Calculated properties

According to PBE, SnSiGe2 (R3m, No. 160) has a calculated band gap of 0.00 eV.

At the PBE+D3 level, Ge4S7Se (P3m1, No. 156) shows a V/N of 20.4 Å³/atom.

At the HSEsol level, ScGa3O6 (P-3m1, No. 164) (on the lattice of ScIn3O6) shows a calculated min. direct gap of 2.279 eV.

According to r2SCAN0, Sc3GaN4 (Pmmm) has a calculated min. direct gap of 2.584 eV.

At the PBEsol level, Hg5S2Se2Te (Imm2) (Imm2 order with 29% unlike pairs) shows a V/N of 28.6 Å³/atom.

As measured, Ca2Sn (PbCl2 type, Pnma) has a band gap of 0.9 eV. At the HSE06 level, cubic Ca2Sn (Fm-3m, No. 225) shows a calculated band gap of 1.05 eV.

At the PBE level, HfTi4N5 (R-3m, No. 166) (+1% biaxial strain in the (0001) plane) shows an electronic density of states near the Fermi level (within about 0.2 eV) of 0.416 states/eV per atom.

At the CHGNet 0.3.0 (machine-learned potential) level, GeZrO3 (Amm2, No. 38) shows a minimum optical phonon frequency ω_min at the Γ point (imaginary modes negative) of -269.7 cm⁻¹.

At the PBE+D3(BJ) level, ReSSe (R3m) shows a stiffness matrix element C13 of 37.99 GPa, a stiffness matrix element C33 of 62.84 GPa, a stiffness matrix element C44 of 10.52 GPa and a Poisson's ratio ν_H in the Hill approximation of 0.290.

According to PBE, CuAu-ordered AlGaN2 (remark: without LO-TO splitting) has a top zone-centre optical mode of 671 cm⁻¹.

At the r2SCAN level, BaPbTi2O6 (Pmm2, No. 25) (-2% uniaxial strain along [001]) (remark: doubtful) shows a m_h* (harmonic average over directions) of 0.982 m0.

According to PET-OMAD-S (machine-learned potential), Ti5B2Si (I4/mcm, No. 140) has a V/N of 13.1 Å³/atom.